r²SCAN+rVV10 shifted to the HSE06 gap predicts that Fr2PbCl6 (Fm-3m) has a n(0) of 1.85, an ion-clamped dielectric constant of 3.43, an index of refraction at 589 nm of 1.93, an absorption threshold for vertical transitions at α = 1 μm⁻¹ of 2.75 eV, a computed onset energy in excess of the band gap Eg of 0.23 eV and an absorption threshold for vertical transitions at α = 10 μm⁻¹ of 3.44 eV.
r²SCAN+rVV10 shifted to the HSE06 gap gives MgIBr (P21/m) a n(0) of 1.95, an ion-clamped dielectric constant of 3.80, an index of refraction at 589 nm of 2.00, a birefringence Δn at long wavelengths of 0.031, a birefringence (λ = 589 nm) of 0.036 and a reciprocal dispersive power of 28.